## Pd6GeSi2 (space group P-62m), +1% (0001) biaxial strain
MACE-MPA-0 (machine-learned potential) results
strain energy: 0.906 meV/atom
avg. in-plane stress (+ = tension): 0.938 GPa

## WMoS2Se2, sheet, +1.6% biaxial strain in its plane
PET-OMAD-S (machine-learned potential) results
strain energy: 7.559 meV/atom
average in-plane stress (tensile positive): 2.470 N/m

## TlGaTi2S6 (space group Pmm2), -0.8% (001) biaxial strain
DFT (LDA) results
strain energy: 0.800 meV/atom
avg. in-plane stress (+ = tension): -0.672 GPa

## NiAl (space group R-3m), +3% biaxial strain in the (0001) plane
MEAM (force field) results
strain energy: 7.032 meV/atom
avg. in-plane stress (+ = tension): 3.003 GPa

## Mg6ZnS7 (space group R-3m), ε_[0001] = -2%, uniaxial
PET-OMat-S+D3(BJ) (machine-learned potential) results
strain energy: 2.925 meV/atom
uniaxial stress σ (positive in tension): -2.696 GPa

## InSbSe2Te (space group R3m), +1% (0001) biaxial strain
PBEsol+D3(BJ) results
strain energy: 1.157 meV/atom
avg. in-plane stress (+ = tension): 0.787 GPa

## Al4As3PO16 (space group I-4), -1.5% uniaxial strain along [001]
DFT (PBE) results
strain energy: 0.533 meV/atom
uniaxial stress σ (positive in tension): -0.579 GPa

## D019 Ti3Ga (space group P63/mmc), +1.5% biaxial strain in the (0001) plane
PET-OMat-S (machine-learned potential) results
strain energy: 3.461 meV/atom
avg. in-plane stress (+ = tension): 2.683 GPa